B3LYP-D4/C-PCM predicts that the H$_{3}$PO$_{4}$-assisted aqueous hydrolysis of the Si-Si bond of Si(OH)$_{2}$-Si on a cage edge, in a ten-atom silicon cluster model capped with H mimicking a (100) face (3 further explicit waters, etchant at 1 mol/L, associative path) (remark: this method missed its lab check) has a Gibbs energy rise at 25 °C (between the two points that set ωB97M-V's barrier) of 96.5 kJ/mol.

B3LYP-D4/C-PCM predicts that hydrolytic cleavage of the silicon–oxygen bond of the SiO$_{2}$ model compound SiF$_{3}$-OSiH$_{3}$ by H$_{3}$O⁺ in aqueous acid (1 further explicit water, etchant at 1 mol/L, associative path) (remark: this method missed its lab check; with so few waters the barrier may be far off) has a Gibbs energy rise at 25 °C (between the two points that set ωB97M-V's barrier) of 113.5 kJ/mol.

B3LYP-D4/C-PCM gives the aqueous oxidation of the Si-B bond of SiH2(OH)-BH3⁻ (a cluster model of boron-doped silicon) by H2O2 with NH3 (3 further explicit waters, etchant at 1 mol/L, its parts already together, one-step oxidation) (remark: this method missed its lab check) a Gibbs energy rise at 25 °C (between the two points that set ωB97M-V's barrier) of 100.9 kJ/mol.

B3LYP-D4/C-PCM predicts that the reaction in which Br$_{2}$ in water oxidizes the germanium–silicon bond of the SiGe model cluster GeH$_{2}$(SiH$_{3}$)-SiH$_{3}$ (3 further explicit waters, etchant at 1 mol/L, one-step oxidation) (remark: this method missed its lab check; ωB97M-V's barriers for Ge and SiGe are far above those from measured etch rates) has a Gibbs energy rise at 25 °C (between the two points that set ωB97M-V's barrier) of 83.4 kJ/mol.

B3LYP-D4/C-PCM gives the aqueous cleavage of the In-As bond of In(OH)2(H2O)-AsH2 (a cluster model of InAs) by water (6 further explicit waters, in pure water, hydrolysis) (remark: this method missed its lab check; the metal has fewer neighbors than in many solids, so may react far more easily than its film; the metal may hold too few waters; ωB97M-V's barriers on metals are below measured ones) a Gibbs energy rise at 25 °C (between the two points that set ωB97M-V's barrier) of 90.2 kJ/mol.

B3LYP-D4/C-PCM gives aqueous-phase rupture of the Si–O linkage in Si(OSiH$_{3}$)$_{3}$-OSiH$_{3}$, a cluster mimicking SiO$_{2}$, by a pair of HF molecules (3 further explicit waters, etchant at 1 mol/L, its parts already together, associative path) (remark: this method missed its lab check) a Gibbs energy rise at 25 °C (between the two points that set ωB97M-V's barrier) of 79.3 kJ/mol.

B3LYP-D4/C-PCM gives HO$_{2}$⁻ cleavage of the Si–N bond in Si(NH$_{2}$)$_{2}$(OH)–N(SiH$_{3}$)$_{2}$ (Si3N4 cluster model) in aqueous solution, without O–O bond scission (3 further explicit waters, etchant at 1 mol/L, associative path) (remark: this method missed its lab check; ωB97M-V's Si-N barriers are far below those from measured etch rates) a Gibbs energy rise at 25 °C (between the two points that set ωB97M-V's barrier) of 57.9 kJ/mol.

B3LYP-D4/C-PCM gives Si-Ge bond breaking by HF(aq) in SiGe modeled as a Si(OH)$_{3}$-Ge(SiH$_{3}$)$_{3}$ cluster (3 further explicit waters, etchant at 1 mol/L, associative path) (remark: this method missed its lab check; ωB97M-V's barriers for Ge and SiGe are far above those from measured etch rates) a Gibbs energy rise at 25 °C (between the two points that set ωB97M-V's barrier) of 63.1 kJ/mol.

B3LYP-D4/C-PCM gives the oxidation of the Si–Si bond in the silicon cluster model SiF$_{3}$–Si(OH)$_{3}$ by aqueous peracetic acid (3 further explicit waters, etchant at 1 mol/L, multistep oxidation) (remark: this method missed its lab check) a Gibbs energy rise at 25 °C (between the two points that set ωB97M-V's barrier) of 10.4 kJ/mol.

B3LYP-D4/C-PCM predicts that the aqueous cleavage of the Si-Ge bond of SiH2(GeH3)-GeH3 (a cluster model of SiGe) by water (1 further explicit water, in pure water, direct path with no adduct) (remark: this method missed its lab check; ωB97M-V's barriers for Ge and SiGe are far above those from measured etch rates) has a Gibbs energy rise at 25 °C (between the two points that set ωB97M-V's barrier) of 153.5 kJ/mol.

B3LYP-D4/C-PCM gives aqueous-phase scission of the germanium–silicon bond in GeH$_{2}$(SiH$_{3}$)-SiH$_{3}$ (a molecular model for SiGe) by the F⁻ ion (2 further explicit waters, etchant at 1 mol/L, direct path with no adduct) (remark: this method missed its lab check; ωB97M-V's barriers for Ge and SiGe are far above those from measured etch rates) a Gibbs energy rise at 25 °C (between the two points that set ωB97M-V's barrier) of 170.9 kJ/mol.

B3LYP-D4/C-PCM gives the aqueous cleavage of the Si-N bond of Si(OH)3-NHSiH3 (a cluster model of silicon nitride) by F⁻ (6 further explicit waters, etchant at 1 mol/L, associative path) (remark: this method missed its lab check; ωB97M-V's Si-N barriers are far below those from measured etch rates) a Gibbs energy rise at 25 °C (between the two points that set ωB97M-V's barrier) of 58.9 kJ/mol.